Calculated properties

cubic Laves phase PrMg<sub>2</sub> (100)/cubic SrSe (100) interface by r2SCAN+rVV10 -> shortest interatomic distance across the interface 2.59 Å, interface dipole barrier 0.926 eV
tetragonal FePd (100)/t-ZrO<sub>2</sub> (100) interface by r2SCAN+rVV10 -> shortest interatomic distance across the interface 2.12 Å, interface dipole barrier 1.15 eV
cubic ErSb (100)/cubic SrSe (100) interface by r2SCAN+rVV10 -> shortest interatomic distance across the interface 3.01 Å, interface dipole barrier 1.51 eV
tetragonal TiSb<sub>2</sub> (101)/cubic SrS (100) interface by r2SCAN+rVV10 -> shortest interatomic distance across the interface 2.58 Å, interface dipole barrier 1.73 eV
Fm-3m Au(111) on Fm-3m Xe(111) by r2SCAN+rVV10 -> shortest interatomic distance across the interface 3.61 Å, interface dipole barrier 0.586 eV
tetragonal MnIr (110)/zinc-blende BN (110) interface by r2SCAN+rVV10 -> shortest interatomic distance across the interface 1.93 Å, interface dipole barrier -0.584 eV
cubic TiN (100)/orthorhombic AlGaN<sub>2</sub> (010) [wurtzite (10-10)] interface by r2SCAN+rVV10 -> shortest interatomic distance across the interface 2.14 Å, interface dipole barrier -1.33 eV
orthorhombic Ni<sub>2</sub>Si (001)/cubic CuI (100) interface, coincidence cell 2 by r2SCAN+rVV10 -> shortest interatomic distance across the interface 2.34 Å, interface dipole barrier -0.139 eV